DFT results

Sm2OSeF2 (space group P63/m, hexagonal), at T = 600 K | r2SCAN | cubic forces at classical thermal displacements percent of harmonic: 23 | four phonon percent of heat carrying phonons scattering: 9 | tunnelling percent of conductivity: 21
LiNbO2 (lithium niobite) (space group P63/mmc, hexagonal), at T = 300 K | r2SCAN | cubic forces at classical thermal displacements percent of harmonic: 12 | four phonon percent of heat carrying phonons scattering: 15 | tunnelling percent of conductivity: 1
Hf3N4 (space group Fd-3m), at 300 K | r2SCAN | cubic forces at classical thermal displacements percent of harmonic: 13 | four phonon percent of heat carrying phonons scattering: 6 | tunnelling percent of conductivity: 4
beta-cadmium diphosphide, at T = 600 K | r2SCAN | cubic forces at classical thermal displacements percent of harmonic: 26 | four phonon percent of heat carrying phonons scattering: 14 | tunnelling percent of conductivity: 3